Q: What does HSE06 give for the (100) face of CaFeCoC2 in I-4m2, no. 119 (8.5 Å thick film)?
A: The computed band gap is 0.00 eV.

Task: estimate the r2SCAN result for gallium-site silicon (Si_Ga) (next to 12 Ga) in AgGa7 in Fm-3m, no. 225 (1 of 28 replaced) (remark: doubtful).
Answer: density of states within about 0.4 eV of the Fermi level 0.368 states/eV per atom

Task: estimate the PBEsol result for TaVMoC2 in R3m, no. 160.
Answer: density of states within about 0.4 eV of the Fermi level 0.584 states/eV per atom

Task: estimate the r2SCAN result for a neutral cobalt vacancy (V_Co) (site 2 of 2) in MoCo6Al in P-6m2, no. 187 (supercell of 24 atoms).
Answer: density of states within about 0.4 eV of the Fermi level 0.947 states/eV per atom, spin polarisation near the Fermi level -41.80 %, net spin moment of the cell 19.58 μB and largest spin moment on one atom 1.631 μB